First-principles data

Task: estimate the DFT (PBEsol) result for zb-Al0.75Sc0.25N with 2.08% P on the anion sublattice (σ = 0, single SQS configuration, Al36Sc12PN47) (remark: not checked against measurements).
Answer: unit-cell dimension a 4.515 Å

Q: What does r2SCAN+rVV10 give for Cd-doped layered hexagonal ZnS (16.7% of cation sites, layers held flat) (σ = 0, single SQS configuration, Zn40Cd8S48) (remark: not checked against measurements)?
A: The unit-cell dimension a is 4.007 Å and the unit-cell parameter c is 5.821 Å.

Q: What does DFT (PBEsol) give for beryllium and zirconium co-doped zinc blende AlN, 8.33 at.% Be and 8.33 at.% Zr on the cation sublattice (σ = 0, single SQS configuration, Al40Be4Zr4N48) (remark: not checked against measurements)?
A: The unit-cell dimension a is 4.398 Å.

Q: What does DFT-LDA give for defective BaZrO3 in the perovskite structure with 1 O vacancy and 2 Zr-site Y per 8 f.u. (lowest-energy configuration found, zero stress, Pmm2, pseudocubic axes a ≤ b ≤ c) (remark: not checked against measurements)?
A: The length of lattice vector a is 4.145 Å, the lattice constant b is 4.174 Å, the c-axis length is 4.201 Å, the cell volume divided by the number of formula units is 72.69 Å³ and the ⟨B–X–B⟩ angle (B = octahedral cation, X = bridging anion) is 166.9 deg.

Task: estimate the r2SCAN+rVV10 result for a (110) superlattice composed of the perovskites BaTiO3 and BaZrO3 (2 and 2 cation planes in turn, stress-free, space group Pma2, pseudocubic axes a ≤ b) (remark: not checked against measurements).
Answer: length of lattice vector a 4.072 Å, lattice constant b 4.072 Å, c-axis length 4.171 Å, cell volume divided by the number of formula units 69.17 Å³, ⟨B–X–B⟩ angle (B = octahedral cation, X = bridging anion) 175.7 deg and max. cell-angle deviation from 90° 0.1 deg

Task: estimate the r2SCAN meta-GGA result for layered hexagonal AlN alloyed with Zn and Si (16.7% and 16.7% of the cation sublattice, respectively), flat layers imposed (pinned to the wurtzite polymorph's (0001) surface mesh, biaxial in-plane strain of +2%, cation disorder from a single Al32Zn8Si8N48 SQS) (remark: not checked against measurements).
Answer: unit-cell dimension a 3.165 Å and unit-cell parameter c 4.433 Å

Q: What does DFT (PBEsol) give for the perovskite modification of NaTaO3 ((111) film at 0% biaxial strain, space group Pnma, pseudocubic axes a ≤ b ≤ c) (remark: not checked against measurements; functionals give different space groups)?
A: The length of lattice vector a is 3.882 Å, the lattice constant b is 3.882 Å, the c-axis length is 3.899 Å, the cell volume divided by the number of formula units is 58.76 Å³, the ⟨B–X–B⟩ angle (B = octahedral cation, X = bridging anion) is 157.9 deg and the max. cell-angle deviation from 90° is 0.2 deg.

Q: What does r2SCAN+rVV10 give for layered hexagonal Al0.67Sc0.33N (layers constrained to be planar) co-doped with 8.33% Si on the cation sublattice and 8.33% C on the anion sublattice (σ = 0, single SQS configuration, Al28Sc16Si4C4N44) (remark: not checked against measurements)?
A: The unit-cell dimension a is 3.413 Å and the unit-cell parameter c is 4.329 Å.

Task: estimate the DFT-LDA result for polar orthorhombic (Pca21) HfO2 with N on 3.12% of the anion sites and H on 3.12% of the anion sites (stress-free, Hf32O60N2H2 cell) (remark: not checked against measurements).
Answer: unit-cell dimension a 5.176 Å, b 4.980 Å and unit-cell parameter c 5.010 Å

Q: What does DFT (PBEsol) give for layered hexagonal GaN alloyed with Mg and Hf (16.7% and 16.7% of the cation sublattice, respectively), flat layers imposed (pinned to the wurtzite polymorph's (0001) surface mesh, biaxial in-plane strain of -2%, cation disorder from a single Ga32Mg8Hf8N48 SQS) (remark: not checked against measurements)?
A: The unit-cell dimension a is 3.217 Å and the unit-cell parameter c is 5.115 Å.

Task: estimate the DFT (PBEsol) result for polar Pca2₁ HfO2 with cation-site fractions of 3.12% Sc and 3.12% P (σ = 0, single SQS configuration, Hf30ScPO64) (remark: not checked against measurements).
Answer: unit-cell dimension a 5.235 Å, b 5.017 Å and unit-cell parameter c 5.049 Å

Q: What does DFT (PBEsol) give for halite-structure MgO with 2 Sc at Mg sites plus 1 Mg vacancy, 16 formula units per cell (lowest arrangement found, stress-free, space group Fmm2, pseudocubic axes a ≤ b ≤ c) (remark: not checked against measurements)?
A: The length of lattice vector a is 4.233 Å, the lattice constant b is 4.233 Å, the c-axis length is 4.265 Å and the cell volume divided by the number of formula units is 19.11 Å³.

Q: What does r2SCAN meta-GGA give for polar o-Hf0.75Zr0.25O2 with 3.12% of the cations replaced by Si (σ = 0, single SQS configuration, Hf23Zr8SiO64) (remark: not checked against measurements)?
A: The unit-cell dimension a is 5.277 Å, the b is 5.027 Å and the unit-cell parameter c is 5.056 Å.

Q: What does r2SCAN meta-GGA give for Zn-substituted BeO in the zinc blende structure, with a Zn cation site fraction of 8.33% (σ = 0, single SQS configuration, Be44Zn4O48) (remark: not checked against measurements)?
A: The unit-cell dimension a is 3.862 Å.

Q: What does DFT (PBEsol) give for an anatase TiO2 supercell of 16 formula units with 1 B substituting for Ti and 1 F for O (most favorable arrangement found, P1 symmetry, no external stress, a ≤ b in the ideal anatase frame) (remark: not checked against measurements)?
A: The length of lattice vector a is 3.777 Å, the lattice constant b is 3.784 Å, the c-axis length is 9.477 Å, the cell volume divided by the number of formula units is 33.86 Å³ and the max. cell-angle deviation from 90° is 1.0 deg.

Task: estimate the r2SCAN meta-GGA result for magnesium and germanium co-doped zinc blende GaN, 16.7 at.% Mg and 16.7 at.% Ge on the cation sublattice (σ = 0, single SQS configuration, Ga32Mg8Ge8N48) (remark: not checked against measurements).
Answer: unit-cell dimension a 4.519 Å

Q: What does r2SCAN+rVV10 give for Mg-Mo co-doped wurtzite GaN with 37.5% Mg and 12.5% Mo on the cation sites (σ = 0, single SQS configuration, Ga24Mg18Mo6N48) (remark: not checked against measurements)?
A: The unit-cell dimension a is 3.293 Å and the unit-cell parameter c is 5.192 Å.

Q: What does DFT (PBEsol) give for layered hexagonal (held flat) AlN with Ti on 8.33% of the cation sites and C on 8.33% of the anion sites (stress-free, one quasi-random Al44Ti4C4N44 cell) (remark: not checked against measurements)?
A: The unit-cell dimension a is 3.326 Å and the unit-cell parameter c is 4.172 Å.

Q: What does r2SCAN+rVV10 give for Nd-doped polar orthorhombic ZrO2 (Pca2₁) with Nd on 6.25% of cation sites and charge-compensating vacancies on 1.56% of O sites ((001) growth plane, 0% biaxial strain, disorder represented by a single quasi-random Zr30Nd2O63 supercell) (remark: not checked against measurements)?
A: The unit-cell dimension a is 5.295 Å, the b is 5.083 Å and the unit-cell parameter c is 5.122 Å.

Q: What does r2SCAN+rVV10 give for polar Pca2₁ Hf0.5Zr0.5O2 with cation-site fractions of 6.25% Al and 6.25% Ta ((001) growth plane, 0% biaxial strain, disorder represented by a single quasi-random Hf14Zr14Al2Ta2O64 supercell) (remark: not checked against measurements)?
A: The unit-cell dimension a is 5.252 Å, the b is 4.998 Å and the unit-cell parameter c is 5.039 Å.

Q: What does DFT (PBEsol) give for polar Pca2₁ HfO2 with cation-site fractions of 6.25% Mg and 6.25% Mo (σ = 0, single SQS configuration, Hf28Mg2Mo2O64) (remark: not checked against measurements)?
A: The unit-cell dimension a is 5.222 Å, the b is 4.997 Å and the unit-cell parameter c is 5.032 Å.

Task: estimate the DFT (PBEsol) result for a rutile TiO2/SiO2 (101) superlattice (layer thicknesses of 3 and 1 cation planes, stress-free P21/c structure, axes labeled as in ideal rutile) (remark: not checked against measurements).
Answer: length of lattice vector a 4.480 Å, lattice constant b 4.487 Å, c-axis length 2.896 Å, cell volume divided by the number of formula units 29.10 Å³ and max. cell-angle deviation from 90° 0.4 deg

Q: What does DFT (PBEsol) give for rutile TiO2 with 1 Mg for Ti and 1 W for Ti in 16 formula units (lowest arrangement found, stress-free, space group Fmm2, the ideal rutile cell's axes a ≤ b) (remark: not checked against measurements)?
A: The length of lattice vector a is 4.606 Å, the lattice constant b is 4.606 Å, the c-axis length is 2.948 Å, the cell volume divided by the number of formula units is 31.28 Å³ and the max. cell-angle deviation from 90° is 0.2 deg.

Q: What does r2SCAN meta-GGA give for Si-doped rocksalt Zn0.67Mg0.33O with Si on 2.08% of cation sites and charge-compensating cation vacancies on 2.08% (σ = 0, single SQS configuration, Zn30Mg16SiO48) (remark: not checked against measurements)?
A: The unit-cell dimension a is 4.238 Å.